Calculations on Ca2MgPt4Sn3 (P-4m2) with r2SCAN meta-GGA yield a mean Bader basin volume (Ca) of 14.8 Å³, a mean Bader basin volume (Mg) of 6.3 Å³, a mean Bader basin volume (Pt) of 29.3 Å³ and a mean Bader basin volume (Sn) of 21.7 Å³.
With r2SCAN meta-GGA, we obtain for GaPt$_2$Sc$_4$ (R$\bar{3}$m, No. 166) a bulk modulus of 108 GPa.
Calculations on Tl$_3$AtBr$_2$ (Immm, No. 71) with r²SCAN shifted to the HSE06 gap with spin–orbit coupling yield a computed onset above band gap of 0.05 eV, an onset of direct absorption at 10 per μm of 2.51 eV, a direct absorption at 589 nm of 3.7 per μm and an efficiency of an ideal solar cell 0.5 μm thick by direct absorption of 25.0 %.
With r2SCAN meta-GGA, we obtain for Co$_5$Mg$_2$GeB$_2$ (P4/mbm, No. 127) a states at the Fermi level per eV per atom of its element (Co 3d) of 0.38, a states at the Fermi level per eV per atom of its element (Ge 4s) of 0.004, a states at the Fermi level per eV per atom of its element (Ge 4p) of 0.093 and a states at the Fermi level per eV per atom of its element (B 2p) of 0.082.
Calculations on Re$_2$PbO$_8$ (P31m, No. 157) with r²SCAN with spin–orbit coupling yield a valence spin splitting of 0.00 meV, a valence spin splitting coefficient α of 0.07 eV Å and a conduction spin splitting of 0.00 meV.
Calculations on MnMg$_6$N$_5$ (P6$_3$/mcm, No. 193) with r2SCAN meta-GGA yield a mean Bader charge (Mg) of 1.68 e, a mean Bader charge (Mn) of 0.69 e and a mean Bader charge (N) of -2.16 e.
Calculations on AuNiSe$_2$ (R$\bar{3}$m, No. 166) with r²SCAN with spin–orbit coupling yield a magnetic anisotropy constant of 0.89 MJ/m³ and a magnetic anisotropy energy of 0.46 meV per magnetic atom.
With r2SCAN meta-GGA, we obtain for GaZn$_2$MgLa$_4$ (R$\bar{3}$m, No. 166) an interband ε2 (0.5 eV) of 36, an interband ε2 (0.75 eV) of 31, an interband ε2 (1 eV) of 30, an interband ε2 (1.25 eV) of 31, an interband ε2 (1.5 eV) of 29 and an interband ε2 (2 eV) of 24.
With r²SCAN+rVV10, we obtain for C$_{12}$H$_{32}$CuF$_2$N$_4$O$_4$ (P$\bar{1}$, No. 2) a mean Bader basin volume (N) of 12.3 Å³, a mean Bader basin volume (H) of 4.7 Å³, a mean Bader basin volume (Cu) of 11.9 Å³, a mean Bader basin volume (C) of 7.2 Å³, a mean Bader basin volume (O) of 17.6 Å³ and a mean Bader basin volume (F) of 17.6 Å³.
Calculations on Tl$_4$Sr$_9$H (I4/m, No. 87) with r2SCAN meta-GGA yield an interband ε2 (3 eV) of 6.5 and an interband ε2 (5 eV) of 3.6.
With r²SCAN+rVV10, we obtain for GaLaBaS$_4$ (P2$_1$/m, No. 11) a hole mass (along b) of 0.26 m_e, a hole mass (at 7° from a) of 2.8 m_e and a hole mass (at 7° from the normal to the ab plane) of 5.5 m_e.
Calculations on C11H11NO2 (P21) with HSE06 hybrid DFT yield a computed least direct gap of 4.86 eV and a computed band gap with spin-orbit coupling of 4.80 eV.
With HSE06 hybrid DFT, we obtain for MgPbO$_3$ (R3c, No. 161) a computed band gap of 2.07 eV.
Calculations on Sc$_4$SbTe$_3$ (I4/mmm, No. 139) with r²SCAN+rVV10 (remark: metallic, and in good metals electrons carry most of the heat) yield an electronic thermal conductivity by Wiedemann Franz at 300 K (r2SCAN) of 19 W/(m K), a bulk over shear modulus of 1.89, a longitudinal sound speed of 4.59 km/s, a transverse sound speed of 2.56 km/s, a mean sound speed of 2.85 km/s, a Debye temperature of 289 K and a minimum lattice thermal conductivity of 0.63 W/(m K).
With r²SCAN+rVV10, we obtain for Bi$_3$NiSr (Pmn2$_1$, No. 31) a states at the Fermi level of 0.51 per eV per atom.
With r2SCAN meta-GGA, we obtain for IrMgB (P6$_2$22, No. 180) an interband ε2 (0.5 eV) of 56, an interband ε2 (0.75 eV) of 17, an interband ε2 (1 eV) of 11, an interband ε2 (1.25 eV) of 14, an interband ε2 (1.5 eV) of 17 and an interband ε2 (2 eV) of 18.
Calculations on swedenborgite Be$_4$NaSbO$_7$ with r2SCAN meta-GGA yield a quadrupole coupling size (Sb) of 3.74 MHz and a highest NQR line (Sb) of 1.12 MHz.
With r2SCAN meta-GGA, we obtain for Al$_3$ZnSc$_2$ (Pmm2, No. 25) a volume of 17.9 Å³/atom.
With r²SCAN+U shifted to the HSE06 gap, we obtain for Co$_3$Ca$_2$O$_8$ (P6$_3$mc, No. 186) a refractive index at long wavelengths of 2.52, an electronic permittivity of 6.33, a refractive index at 589 nm of 2.98, a birefringence at long wavelengths of 0.378, a birefringence at 589 nm of 0.613 and an onset of direct absorption at 1 per μm of 2.16 eV.
Calculations on Al$_3$PtPd$_2$Zr$_3$ (P$\bar{6}$2m, No. 189) with r2SCAN meta-GGA yield a reflectance (450 nm) of 53 %, a reflectance (550 nm) of 58 %, a reflectance (633 nm) of 58 % and a reflectance (650 nm) of 59 %.
Calculations on Al$_{12}$Zn$_3$Cu (P4/mmm, No. 123) with r2SCAN meta-GGA yield a mean Bader charge (Cu) of -0.93 e, a mean Bader charge (Zn) of -0.63 e and a mean Bader charge (Al) of 0.23 e.
Calculations on PbDy3C (Pm-3m, No. 221) with r2SCAN meta-GGA yield a colour CIELAB (L*) of 74, a colour CIELAB (a*) of 0.00, a colour CIELAB (b*) of 9 and a colour CIELAB (C*) of 9.
Calculations on Al$_2$BiSbO$_8$ (Cmmm, No. 65) with r2SCAN meta-GGA yield a volume of 10.7 Å³/atom.
With r2SCAN meta-GGA, we obtain for Sn$_4$ZnPd$_3$Ca$_2$ (P$\bar{4}$m2, No. 115) a mean Bader charge (Ca) of 1.44 e, a mean Bader charge (Pd) of -0.97 e, a mean Bader charge (Zn) of -0.03 e and a mean Bader charge (Sn) of 0.02 e.